First-principles data

Calculations on a 2D form of rhombohedral ordered NiTe0.5Se1.5 [R-3m] (2-layer stack) with optPBE-vdW yield a density of states N(E) averaged over approximately E_F ± 0.2 eV of 0.559 states/eV per atom.
With PBEsol, we obtain for monoclinic Y-Pd-Cu compound Y2Pd2Cu3 [C2/m] a density of states N(E) averaged over approximately E_F ± 0.2 eV of 0.487 states/eV per atom.
With AM05, we obtain for a (010) surface slab of Rh-Cu-Zn compound Rh3CuZn2 (roughly 13 Å in thickness, a {110} face of the cubic parent, outermost copper substituted with gold) a density of states N(E) averaged over approximately E_F ± 0.2 eV of 1.236 states/eV per atom.
Calculations on the (1 0 1) face of tetragonal Sc-Co-Pd compound Sc5Co4Pd [P4/mmm] (9.1 Å thin film) with LDA yield a density of states N(E) averaged over approximately E_F ± 0.2 eV of 0.843 states/eV per atom.
With r2SCAN, we obtain for hexagonal Ba-Ag-Al compound BaAg2Al [P63/mmc] a density of states N(E) averaged over approximately E_F ± 0.2 eV of 0.519 states/eV per atom.
Calculations on a (101) surface slab of molybdenum disilicide (approx. thickness 12 Å, Ge instead of the outermost Si) with TM yield a density of states N(E) averaged over approximately E_F ± 0.2 eV of 0.484 states/eV per atom.
Calculations on the (0 1 0) face of orthorhombic Sr-Mg-In compound SrMg5In2 [Immm] (8.7 Å thin film) with HSE06 (remark: doubtful) yield a density of states N(E) averaged over approximately E_F ± 0.2 eV of 0.423 states/eV per atom.
Calculations on the (10-10) face of hexagonal Ta-Co compound TaCo3 [P63/mmc] (8.8 Å thin film) with SOGGA yield a density of states N(E) averaged over approximately E_F ± 0.2 eV of 1.199 states/eV per atom, an electron spin polarization in an energy window around E_F of -48.14 % and a largest atomic spin magnetic moment of 1.450 μB.
With r2SCAN+SOC, we obtain for the (0 1 0) face of monoclinic V-Rh compound V4Rh [C2/m] (8.3 Å thin film) a density of states N(E) averaged over approximately E_F ± 0.2 eV of 1.114 states/eV per atom.
Calculations on the (1 0 0) face of tetragonal YRuSb2 (yttrium ruthenium antimonide) [P4/nmm] (13.0 Å thin film) with r2SCAN yield a density of states N(E) averaged over approximately E_F ± 0.2 eV of 0.445 states/eV per atom.
Calculations on Nb2CrRu [P4/mmm] with mBEEF yield a density of states N(E) averaged over approximately E_F ± 0.2 eV of 0.405 states/eV per atom and a mean Fermi speed of 4.290 10⁵ m/s.
Calculations on the (1 0 0) face of orthorhombic Ti-Zn-Ga compound Ti3Zn2Ga [Cmmm] (7.9 Å thin film) with LDA yield a density of states N(E) averaged over approximately E_F ± 0.2 eV of 1.171 states/eV per atom.
With r2SCAN, we obtain for the (0 1 0) face of monoclinic ordered Hf0.5Zr0.5WC2 [C2/m] (6.3 Å thin film) (remark: doubtful) a density of states N(E) averaged over approximately E_F ± 0.2 eV of 0.476 states/eV per atom.
With r2SCAN, we obtain for a (010) surface slab of In-Sn compound InSn5 (thickness ≈ 14 Å, indexed as {110} in the underlying tetragonal cell) a density of states N(E) averaged over approximately E_F ± 0.2 eV of 0.460 states/eV per atom.
Calculations on hexagonal Sc6ZnTe2 (scandium zinc telluride) [P-62m] with PBEsol yield a density of states N(E) averaged over approximately E_F ± 0.2 eV of 1.180 states/eV per atom, a Hill shear modulus of 48.79 GPa, an isotropic Young's modulus in the Voigt–Reuss–Hill (VRH) scheme of 120.9 GPa, a c11 of 142.2 GPa, a c12 of 55.78 GPa and a c13 of 46.81 GPa.
With LDA (VWN), we obtain for hexagonal Ni-Fe compound Ni3Fe [P63/mmc] a density of states N(E) averaged over approximately E_F ± 0.2 eV of 0.829 states/eV per atom, an electron spin polarization in an energy window around E_F of -58.58 % and a largest atomic spin magnetic moment of 2.749 μB. When Fe0.25Ni0.75 (Pm-3m) is measured, the ordered moment is 3.1 μB (single crystal, for Fe, 300 K, atomically ordered, neutron scattering).
With r2SCAN+rVV10, we obtain for the (10-10) face of hexagonal Ti-Co-Sn compound TiCoSn [P63/mmc] (11.4 Å thin film) a density of states N(E) averaged over approximately E_F ± 0.2 eV of 1.038 states/eV per atom.
Calculations on the (10-11) surface of Co2Sb3 [R-3c] (5.2 Å film) with r2SCAN+rVV10 yield a density of states N(E) averaged over approximately E_F ± 0.2 eV of 0.995 states/eV per atom.
With r2SCAN, we obtain for a (100) surface slab of Sc4TiAs5 (scandium titanium arsenide) (~8 Å thick ({310} of the parent cubic lattice)) a density of states N(E) averaged over approximately E_F ± 0.2 eV of 0.403 states/eV per atom.
Calculations on the (1 1 1) face of cubic Cu-Sn compound CuSn2 [Fm-3m] (7.4 Å thin film) with LDA (remark: doubtful) yield a density of states N(E) averaged over approximately E_F ± 0.2 eV of 0.425 states/eV per atom.
With PBEsol, we obtain for the (101) surface of CaZn4Al2 [I4/mmm] (4.1 Å film) a density of states N(E) averaged over approximately E_F ± 0.2 eV of 0.551 states/eV per atom.
Calculations on the (0 1 0) face of monoclinic S2Sc6SeTe3 [C2/m] (11.6 Å thin film) with HSE06 yield a density of states N(E) averaged over approximately E_F ± 0.2 eV of 0.354 states/eV per atom.
Calculations on the (1 0 0) face of tetragonal BaAgCuSb2 (barium silver copper antimonide) [P4/nmm] (4.7 Å thin film) with HSE06 yield a density of states N(E) averaged over approximately E_F ± 0.2 eV of 0.318 states/eV per atom.
With HSE06, we obtain for a (001) surface slab of Au-Ag-In compound Au6Ag5In (film thickness ca. 12 Å, Miller indices {110} in the underlying tetragonal lattice, Cu substitution at the outermost Au positions) (remark: doubtful) a density of states N(E) averaged over approximately E_F ± 0.2 eV of 0.248 states/eV per atom.